Simulation summary

DFT-PBEsol predicts that Y₂ScGaN₄ (yttrium scandium gallium nitride) (R3m) has a second-order elastic constant C13 of 97.93 GPa, a second-order elastic constant C33 of 361.0 GPa and a second-order elastic constant C44 of 85.46 GPa.
DFT-PBEsol gives InGa₂Al₂As₅ (indium gallium aluminum arsenide) (R3m) a second-order elastic constant C13 of 36.25 GPa, a second-order elastic constant C33 of 134.6 GPa, a second-order elastic constant C44 of 32.61 GPa, a Hill-averaged Poisson ratio of 0.269 and a H_V (empirical estimate) of 5.593 GPa.
DFT-PBE gives FeNiSe₂ (iron nickel selenide) (P3̄m1) a second-order elastic constant C13 of 85.67 GPa, a second-order elastic constant C33 of 198.8 GPa, a second-order elastic constant C44 of 26.71 GPa, a Hill-averaged Poisson ratio of 0.364, a longitudinal acoustic velocity (polycrystalline average) of 4.838 km s⁻¹ and a transverse sound velocity v_t of the polycrystalline aggregate of 2.237 km s⁻¹.
DFT-PBE predicts that GeSi₁₁ (P4̄m2) has a second-order elastic constant C13 of 55.03 GPa, a second-order elastic constant C33 of 148.9 GPa and a second-order elastic constant C44 of 73.53 GPa.
DFT-PBE predicts that TaNbN₂ (tantalum niobium nitride) (P6̄m2) has a second-order elastic constant C13 of 166.2 GPa, a second-order elastic constant C33 of 632.0 GPa and a second-order elastic constant C44 of 200.2 GPa.
DFT-PBEsol predicts that CaMg₄O₅ (calcium magnesium oxide) (R3̄m) has a second-order elastic constant C13 of 66.85 GPa, a second-order elastic constant C33 of 322.7 GPa and a second-order elastic constant C44 of 105.6 GPa.
DFT-PBE predicts that MgZnSe₂ (magnesium zinc selenide) (P6₃mc) has a second-order elastic constant C13 of 30.86 GPa, a second-order elastic constant C33 of 91.53 GPa and a second-order elastic constant C44 of 16.52 GPa.
PBE+D3(BJ) gives InGaSSe (R3m) a second-order elastic constant C13 of 13.38 GPa, a second-order elastic constant C33 of 36.31 GPa, a second-order elastic constant C44 of 9.69 GPa and a Hill-averaged Poisson ratio of 0.266.
DFT (LDA) predicts that TaNbC2 (P4/mmm) has a second-order elastic constant C13 of 108.5 GPa, a second-order elastic constant C33 of 845.9 GPa and a second-order elastic constant C44 of 200.1 GPa.
DFT-PBEsol predicts that Al₂CS (R3m) has a second-order elastic constant C13 of 36.41 GPa, a second-order elastic constant C33 of 172.4 GPa, a second-order elastic constant C44 of 42.40 GPa, a Hill-averaged Poisson ratio of 0.249, a longitudinal acoustic velocity (polycrystalline average) of 8.193 km s⁻¹ and a transverse sound velocity v_t of the polycrystalline aggregate of 4.737 km s⁻¹.
DFT-PBE predicts that Al₂PAs (R3m) has a second-order elastic constant C13 of 37.62 GPa, a second-order elastic constant C33 of 148.8 GPa, a second-order elastic constant C44 of 38.11 GPa, a Hill-averaged Poisson ratio of 0.258, a H_V (empirical estimate) of 6.509 GPa and a longitudinal acoustic velocity (polycrystalline average) of 6.650 km s⁻¹.
DFT-PBEsol predicts that In₂Ga₃P₅ (indium gallium phosphide) (R3m) has a second-order elastic constant C13 of 39.78 GPa, a second-order elastic constant C33 of 155.7 GPa and a second-order elastic constant C44 of 36.44 GPa.
DFT-PBE predicts that MgPbSSe (R3m) has a second-order elastic constant C13 of 39.48 GPa, a second-order elastic constant C33 of 95.76 GPa, a second-order elastic constant C44 of 35.66 GPa, a Hill-averaged Poisson ratio of 0.276, a longitudinal acoustic velocity (polycrystalline average) of 4.020 km s⁻¹ and a transverse sound velocity v_t of the polycrystalline aggregate of 2.236 km s⁻¹.
DFT-PBE predicts that Mo₃Fe₃Al₂C₂ (molybdenum iron aluminum carbide) (P4̄m2) has a second-order elastic constant C13 of 111.7 GPa, a second-order elastic constant C33 of 414.3 GPa, a second-order elastic constant C44 of 64.43 GPa, a largest local spin magnetic moment μ_spin of 1.717 μ_B and a Hill-averaged Poisson ratio of 0.302.
DFT-PBEsol gives Ba₂FeNbO₆ (barium iron niobium oxide) (P4/mmm) (remark: not the ground state) a second-order elastic constant C13 of 87.01 GPa, a second-order elastic constant C33 of 150.7 GPa, a second-order elastic constant C44 of 95.30 GPa, a largest local spin magnetic moment μ_spin of 3.292 μ_B and a Hill-averaged Poisson ratio of 0.233.
DFT-PBEsol predicts that MgScGaO₄ (magnesium scandium gallium oxide) (R3m) has a second-order elastic constant C13 of 117.2 GPa, a second-order elastic constant C33 of 239.8 GPa, a second-order elastic constant C44 of 73.63 GPa, a Hill-averaged Poisson ratio of 0.320, a longitudinal acoustic velocity (polycrystalline average) of 7.777 km s⁻¹ and a transverse sound velocity v_t of the polycrystalline aggregate of 4.001 km s⁻¹.